Computed values

Compound; Method; Remark; Result
non-crystalline TiO2-Bi2O3-ZrO2 (molar ratio 90.6:4.2:5.2); r²SCAN; a learned potential made the glass; zero-frequency dielectric constant 32.7
amorphous iron-cobalt-tantalum-boron (45 at.% Fe, 28 at.% Co, 12 at.% Ta and 15 at.% B); r²SCAN; a learned potential made the glass; "material density 9.536 g/cm^3; average coordination number Z 12.3; mean nearest-neighbour bond distance 2.527 Å; E_form 0.0133 eV/atom"
amorphous indium-germanium-arsenic-selenium (9 at.% In, 36 at.% Ge, 6 at.% As and 49 at.% Se); r²SCAN; a learned potential made the glass; zero-frequency dielectric constant 19.1
amorphous Si20.5Al9.7Y5.7O64.1; r²SCAN; a learned potential made the glass; zero-frequency dielectric constant 7.01
amorphous Zn23Ga14.2W4.6O58.2; r2SCAN with HSE06's shift; a learned potential made the glass; "theoretical Tauc-plot optical bandgap 3.48 eV; refractive index n at λ = 633 nm 1.981"
amorphous Si20Al11.2Y7.3O49.2N12.3; r2SCAN with HSE06's shift; a learned potential made the glass; "theoretical Tauc-plot optical bandgap 5.23 eV; refractive index n at λ = 633 nm 1.765"
amorphous germanium-selenium-sulfur (5 at.% Ge, 55 at.% Se and 40 at.% S); r2SCAN with HSE06's shift; "a learned potential made the glass; this method failed a lab check: Tauc gap, between like materials"; theoretical Tauc-plot optical bandgap 1.84 eV
amorphous indium-germanium-silicon-selenium (11 at.% In, 25 at.% Ge, 20 at.% Si and 44 at.% Se); r2SCAN with HSE06's shift; a learned potential made the glass; refractive index n at λ = 1550 nm 3.555
amorphous germanium-selenium (15 at.% Ge and 85 at.% Se); r2SCAN with HSE06's shift; a learned potential made the glass; refractive index n at λ = 1550 nm 2.572
amorphous Zr50Ti39Bi11 oxide; r2SCAN+rVV10; a learned potential made the glass; "material density 5.344 g/cm^3; modulus of elasticity 121 GPa; average cation coordination number 6.10; mean nearest-neighbour bond distance 2.091 Å; E_form -3.31 eV/atom"
amorphous arsenic-tellurium-selenium (25 at.% As, 21 at.% Te and 54 at.% Se); r²SCAN; a learned potential made the glass; zero-frequency dielectric constant 15.8
amorphous Si66B34 oxynitride with 43% N; r2SCAN with HSE06's shift; a learned potential made the glass; "theoretical Tauc-plot optical bandgap 5.24 eV; refractive index n at λ = 633 nm 1.710"
amorphous Zn31Si8.3Sn4.4O56.3; r²SCAN; a learned potential made the glass; zero-frequency dielectric constant 11.1
amorphous Zr62La38 oxynitride with 50% N; r2SCAN+rVV10; a learned potential made the glass; "material density 5.815 g/cm^3; modulus of elasticity 111 GPa; average cation coordination number 5.79; mean nearest-neighbour bond distance 2.298 Å; E_form -2.63 eV/atom"
amorphous Ge18Se48Te34; r2SCAN with HSE06's shift; a learned potential made the glass; refractive index n at λ = 1550 nm 3.063
amorphous Zn25W7.8Si6.2O60.9; r2SCAN with HSE06's shift; a learned potential made the glass; refractive index n at λ = 633 nm 1.883